Simulation summary

SrEuCu2Sn4 [Amm2, No. 38] / r2SCAN meta-GGA / Eu quadrupolar coupling magnitude: 87.2 MHz / highest ν_NQR(Eu): 24.0 MHz
Cu6Au12Ge [R-3, No. 148] / r2SCAN meta-GGA / Ge quadrupolar coupling magnitude: 7.39 MHz / highest ν_NQR(Ge): 1.23 MHz
C11H13ON4Cl [P1, No. 1] / r2SCAN+rVV10 / Cl quadrupolar coupling magnitude: 68.0 MHz / highest ν_NQR(Cl): 34.1 MHz
K2Ti2Se5 [C2/c] / r2SCAN+rVV10 / Ti quadrupolar coupling magnitude: 11.9 MHz / highest ν_NQR(Ti): 2.50 MHz